Computed values

RuMgO3 [#182] by HSEsol → calculated energy gap 0.00 eV
GaIn2P2As [#8] by hybrid DFT (HSE06) → calculated largest Eg near the Fermi energy 1.195 eV, calculated energy gap between occupied and unoccupied states 1.195 eV
Zr3S3Se2Te [#8] by r²SCAN+D3(BJ) → V/N 25.4 Å³ per atom
Fe2As2TeSe [#2] by hybrid DFT (HSE06) → enthalpy of mixing ΔH_mix from the P21/c end members FeAsTe and FeAsSe 21.40 meV atom⁻¹